{"compound": "Cl at the Σ3 (111)[11̄0] STGB in bcc W", "system": "solute in interstitial positions, 2.87 per nm² of boundary area", "method": "LAK + Landauer transport", "remark": "the same calculation in r2SCAN missed its lab check on pure metals' clean boundaries; the solute changed the boundary's structure; the functionals differ widely on the added resistance; may not be converged; the boundary changed form in its last relaxation", "solute-induced increase in specific grain boundary resistance [fΩ m²]": -0.33, "area-specific resistance [fΩ m²]": 1.35, "1 − T̄ (T̄ = mean electron transmission probability) [%]": 49.8, "area-normalised Landauer conductance, G/A [×10¹⁵ S/m²]": 0.3697}
{"compound": "Ag at the Σ3 (112)[1-10] symmetric tilt grain boundary in fcc Rh", "system": "substituting for Rh, 1.41 solute atoms per nm²", "method": "PBEsol + Landauer transport", "remark": "the same calculation in r2SCAN missed its lab check on pure metals' clean boundaries; may not be converged", "solute-induced increase in specific grain boundary resistance [fΩ m²]": 0.018, "area-specific resistance [fΩ m²]": 0.404, "1 − T̄ (T̄ = mean electron transmission probability) [%]": 48.1, "area-normalised Landauer conductance, G/A [×10¹⁵ S/m²]": 1.191}